{"formula": "gaseous TaCl(NMe2)", "case": "name: chloro(dimethylamido)tantalum", "xc": "ωB97X-D3(BJ)", "remark": "a ground state's spin is unsure", "distance between the tantalum and chlorine atoms [angstrom]": 2.285, "distance between the tantalum and nitrogen atoms [angstrom]": 1.928, "Cl–Ta–N angle [°]": 141}
{"formula": "gaseous TaCl2(OH)⁻", "case": "doublet, anion of: dichloro(hydroxo)tantalum", "xc": "ωB97X-D3(BJ)", "distance from the tantalum centre to a ligand chlorine atom [angstrom]": 2.370, "distance between the tantalum and oxygen atoms [angstrom]": 1.907, "angle Cl-Ta-Cl [°]": 109, "Cl–Ta–O angle [°]": 125}
{"formula": "gaseous TaCl2I⁻", "case": "quartet, anion of: dichloroiodotantalum", "xc": "ωB97X-D3(BJ)", "distance from the tantalum centre to a ligand chlorine atom [angstrom]": 2.377, "distance between the tantalum and iodine atoms [angstrom]": 2.707, "angle Cl-Ta-Cl [°]": 117, "Cl–Ta–I angle [°]": 122}
{"formula": "gaseous TaCl(OMe)⁺", "case": "triplet, cation of: chloro(methoxo)tantalum", "xc": "ωB97X-D3(BJ)", "distance between the tantalum and chlorine atoms [angstrom]": 2.227, "distance between the tantalum and oxygen atoms [angstrom]": 1.790, "Cl–Ta–O angle [°]": 124}
{"formula": "the gas-phase ligand exchange TaBr5 + SiH2Cl2 → TaBr4Cl + SiH2BrCl", "xc": "ωB97X-D3(BJ)", "interatomic distance R(Ta-Cl) of the newly created bond in the first product [angstrom]": 2.31, "first-product Mayer bond order for the newly created Ta–Cl bond": 1.17, "Hirshfeld atomic charge of tantalum in product 1 [e]": 0.50, "length of the newly formed Si–Br bond in the second product [angstrom]": 2.20, "MBO of the newly formed Si–Br bond in product 2": 1.18, "Hirshfeld charge at the Si center of the second product [e]": 0.33}
{"formula": "pre-reaction adduct in the vapor-phase ligand substitution TaCl5 + SiH3N(CH3)2 → Ta(N(CH3)2)Cl4 + SiH3Cl", "case": "singlet spin state", "xc": "ωB97X-D3(BJ)", "Ta–Cl separation for the bond that undergoes scission in the reaction [angstrom]": 2.34, "Mayer bond order of the Ta–Cl bond broken in the reaction": 1.07, "Si–N separation for the bond that undergoes scission in the reaction [angstrom]": 1.81, "Mayer bond order of the Si–N bond broken in the reaction": 0.86, "Ta-N internuclear distance for the bond formed in going from reactants to products [angstrom]": 2.41, "Mayer bond order of the Ta–N bond formed in the reaction": 0.38}
{"formula": "encounter complex for gas-phase conversion of Ta(CH3)3Cl2 and Si2H6 into TaH(CH3)3Cl and SiH3SiH2Cl by ligand exchange", "case": "singlet spin state", "xc": "ωB97X-D3(BJ)", "Ta–Cl separation for the bond that undergoes scission in the reaction [angstrom]": 2.33, "Mayer bond order of the Ta–Cl bond broken in the reaction": 1.11, "Si–H separation for the bond that undergoes scission in the reaction [angstrom]": 1.49, "Mayer bond order of the Si–H bond broken in the reaction": 0.91, "Ta-H internuclear distance for the bond formed in going from reactants to products [angstrom]": 3.15, "Mayer bond order of the Ta–H bond formed in the reaction": 0.05}
{"formula": "complex of Ta(CH3)3Cl2 with atomic hydrogen that precedes the gas-phase abstraction yielding Ta(CH3)3Cl and HCl", "case": "in the doublet electronic state", "xc": "ωB97X-D3(BJ)", "Ta–Cl separation for the bond that undergoes scission in the reaction [angstrom]": 2.46, "Mayer bond order of the Ta–Cl bond broken in the reaction": 0.76, "H-Cl internuclear distance for the bond formed in going from reactants to products [angstrom]": 1.82, "Mayer bond order of the H–Cl bond formed in the reaction": 0.29}
{"formula": "an intermediate of the gas-phase ligand exchange TaCl5 + Al(N(CH3)2)3 → Ta(N(CH3)2)Cl4 + Al(N(CH3)2)2Cl", "case": "singlet, with both the old and the new bonds", "xc": "ωB97X-D3(BJ)", "Ta–Cl separation for the bond that undergoes scission in the reaction [angstrom]": 2.53, "Mayer bond order of the Ta–Cl bond broken in the reaction": 0.62, "Al–N separation for the bond that undergoes scission in the reaction [angstrom]": 1.98, "Mayer bond order of the Al–N bond broken in the reaction": 0.58, "Ta-N internuclear distance for the bond formed in going from reactants to products [angstrom]": 2.21, "Mayer bond order of the Ta–N bond formed in the reaction": 0.67}
{"formula": "gaseous TaClBr3⁺", "case": "singlet, cation of: tribromochlorotantalum", "xc": "ωB97X-D3(BJ)", "distance between the tantalum and chlorine atoms [angstrom]": 2.205, "distance from the tantalum centre to a ligand bromine atom [angstrom]": 2.342, "angle Br-Ta-Br [°]": 109, "minimum bond angle θ(Br–Ta–Cl) [°]": 109, "maximum Br-Ta-Cl angle [°]": 110}
{"formula": "pre-reaction complex of the gas-phase insertion Ta(CH3)3Cl2 + SiH2 → Ta(SiH2Cl)(CH3)3Cl", "case": "singlet spin state", "xc": "ωB97X-D3(BJ)", "Ta–Cl separation for the bond that undergoes scission in the reaction [angstrom]": 2.55, "Mayer bond order of the Ta–Cl bond broken in the reaction": 0.55, "Ta-Si internuclear distance for the bond formed in going from reactants to products [angstrom]": 3.18, "Mayer bond order of the Ta–Si bond formed in the reaction": 0.23, "Si-Cl internuclear distance for the bond formed in going from reactants to products [angstrom]": 2.27, "Mayer bond order of the Si–Cl bond formed in the reaction": 0.70}
{"formula": "the reactant complex of the gas-phase insertion TaCl5 + SiCl2 → Ta(SiCl3)Cl4", "case": "singlet", "xc": "ωB97X-D3(BJ)", "Ta–Cl separation for the bond that undergoes scission in the reaction [angstrom]": 2.53, "Mayer bond order of the Ta–Cl bond broken in the reaction": 0.58, "Ta-Si internuclear distance for the bond formed in going from reactants to products [angstrom]": 3.52, "Mayer bond order of the Ta–Si bond formed in the reaction": 0.00, "Si-Cl internuclear distance for the bond formed in going from reactants to products [angstrom]": 2.34, "Mayer bond order of the Si–Cl bond formed in the reaction": 0.65}
{"formula": "gaseous TaCl4⁻", "case": "triplet, anion of: tantalum tetrachloride", "xc": "ωB97X-D3(BJ)", "remark": "a ground state's spin is unsure", "distance from the tantalum centre to a ligand chlorine atom [angstrom]": 2.376, "narrowest Cl–Ta–Cl angle [°]": 109, "maximum bond angle θ(Cl-Ta-Cl) [°]": 110}
{"formula": "the reactant complex of the gas-phase ligand exchange Ta(CH3)3Cl2 + AlH3 → TaH(CH3)3Cl + AlH2Cl", "case": "singlet", "xc": "ωB97X-D3(BJ)", "Ta–Cl separation for the bond that undergoes scission in the reaction [angstrom]": 2.33, "Mayer bond order of the Ta–Cl bond broken in the reaction": 1.16, "Al–H separation for the bond that undergoes scission in the reaction [angstrom]": 1.68, "Mayer bond order of the Al–H bond broken in the reaction": 0.40, "Ta-H internuclear distance for the bond formed in going from reactants to products [angstrom]": 1.90, "Mayer bond order of the Ta–H bond formed in the reaction": 0.50}
{"formula": "product complex of the gas-phase ligand exchange TaCl5 + Al(N(CH3)2)3 → Ta(N(CH3)2)Cl4 + Al(N(CH3)2)2Cl", "case": "singlet spin state", "xc": "ωB97X-D3(BJ)", "Ta–Cl separation for the bond that undergoes scission in the reaction [angstrom]": 4.48, "Mayer bond order of the Ta–Cl bond broken in the reaction": 0.00, "Al–N separation for the bond that undergoes scission in the reaction [angstrom]": 1.95, "Mayer bond order of the Al–N bond broken in the reaction": 0.62, "Ta-N internuclear distance for the bond formed in going from reactants to products [angstrom]": 2.22, "Mayer bond order of the Ta–N bond formed in the reaction": 0.66}
{"formula": "gaseous TaCl2(OMe)⁻", "case": "doublet, anion of: dichloro(methoxo)tantalum", "xc": "ωB97X-D3(BJ)", "distance from the tantalum centre to a ligand chlorine atom [angstrom]": 2.380, "distance between the tantalum and oxygen atoms [angstrom]": 1.867, "angle Cl-Ta-Cl [°]": 100, "minimum bond angle θ(Cl–Ta–O) [°]": 129, "maximum Cl-Ta-O angle [°]": 131}
{"formula": "gaseous TaCl3I⁻", "case": "triplet, anion of: trichloroiodotantalum", "xc": "ωB97X-D3(BJ)", "distance from the tantalum centre to a ligand chlorine atom [angstrom]": 2.365, "distance between the tantalum and iodine atoms [angstrom]": 2.694, "narrowest Cl–Ta–Cl angle [°]": 110, "maximum bond angle θ(Cl-Ta-Cl) [°]": 111, "minimum bond angle θ(Cl–Ta–I) [°]": 107, "maximum Cl-Ta-I angle [°]": 109}
{"formula": "gaseous TaCl(NMe2)⁺", "case": "triplet, cation of: chloro(dimethylamido)tantalum", "xc": "ωB97X-D3(BJ)", "remark": "a ground state's spin is unsure", "distance between the tantalum and chlorine atoms [angstrom]": 2.236, "distance between the tantalum and nitrogen atoms [angstrom]": 1.880, "Cl–Ta–N angle [°]": 127}
{"formula": "transition state for the gas-phase abstraction reaction Ta(CH3)3Cl2 + SiH3 → Ta(CH3)3Cl + SiH3Cl", "case": "via the spin-doublet route", "xc": "ωB97X-D3(BJ)", "Ta-Cl distance (breaking bond) [angstrom]": 2.66, "Mayer bond order for the Ta-Cl bond being cleaved": 0.33, "length of the forming Si–Cl bond [angstrom]": 2.11, "Mayer bond order of the forming Si-Cl bond": 0.94}
{"formula": "TS of the ligand exchange Ta(CH3)3Cl2(g) + Si2H6(g) → TaH(CH3)3Cl(g) + SiH3SiH2Cl(g)", "case": "on the singlet potential energy surface", "xc": "ωB97X-D3(BJ)", "Ta-Cl distance (breaking bond) [angstrom]": 2.56, "Mayer bond order for the Ta-Cl bond being cleaved": 0.56, "Si-H distance (breaking bond) [angstrom]": 1.63, "Mayer bond order for the Si-H bond being cleaved": 0.45, "length of the forming Ta–H bond [angstrom]": 1.86, "Mayer bond order of the forming Ta-H bond": 0.43}